Computed values

At the DFT-PBEsol level, the band of the O-H stretch of OH bonded to Hf and Si (one mode per cell) at the reacting site before the step Hf-O-H* + SiMe3(NMe2) → Hf-O-SiMe3* + HNMe2 (earlier: HfCl4 binds at O-H and loses Cl as HCl, then H2O replaces the grafted group's Cl with OH, releasing HCl (three times)) on (101) surface of α-cristobalite SiO$_2$ with 4.9 Q³ silanols/nm² (cell area 1.6 nm²) (remark: such values missed their lab check in r2SCAN+rVV10) shows a wave number (harmonic) of 3540 cm⁻¹.
At the r2SCAN+rVV10 level, the reaction Hf* + 4 F* + 4 H2(g) → Hf vacancy + HfH4(g) + 4 HF(g) at a top Hf atom (originally bonded to 6 F; already out on the surface, 6.3 Å from its lattice site) on fluorinated monoclinic HfO2(-111), with 18.3 F per nm² (in a rebuilt form of the surface, 1.31 nm² cell) (remark: this method missed its lab check on which materials etch; the last uptake includes an O atom's return to its site; the surface has many rebuilt forms, and lower ones may exist; the surface is metastable, as it has a lower form) shows an overall reaction energy per removed atom of 12.22 eV.
According to HISS, a N-for-O substitution in rhombohedral LaAlO$_3$ (M$_{tot}$ = 1 μ_B at q = 0, M$_{tot}$ = 0 μ_B at q = -1) (remark: such values missed their lab check) has a relaxation energy in charge state 0, from the equilibrium geometry of charge state -1 of 1.12 eV, a Huang–Rhys factor on the q = 0 potential energy surface, starting from the q = -1 structure of 30, a ħω_eff, charge state q = 0, along the 0/-1 configuration coordinate of 31 meV, a relaxation energy in charge state -1, from the equilibrium geometry of charge state 0 of 1.17 eV, a Huang–Rhys factor on the q = -1 potential energy surface, starting from the q = 0 structure of 31 and a ħω_eff, charge state q = -1, along the 0/-1 configuration coordinate of 32 meV.
According to HSE06 on r2SCAN geometries, nickel interstitial in amorphous Y$_2$Si$_2$O$_7$ (averaged over the lowest-energy site in each cell) (remark: not checked against measurements; a learned potential made the glass) has a (3+/2+) CTL above the VBM of 0.58 eV, a (2+/1+) CTL above the VBM of 3.27 eV and a (1+/1−) CTL above the VBM of 4.15 eV.